According to TM, Ta3Ir4Al (P4/mmm, No. 123) has a cell volume per atom of 15.1 Å^3/atom.

According to r²SCAN+SOC, WRh3Al2 (P4/mmm) has a calculated band-gap energy of 0.00 eV.

According to WC, CsKSe (P4/nmm, No. 129) has a calculated band-gap energy of 1.98 eV.

According to DFT-HSE06, a carbon dopant on an arsenic site (C(As)) (site 6 of 6) in InAl2As3 (P1, No. 1) (1 of 12 replaced) has a calculated largest eigenvalue gap in the neighborhood of the Fermi level of 1.530 eV and a calculated E_gap (HOMO-LUMO) of 0.000 eV.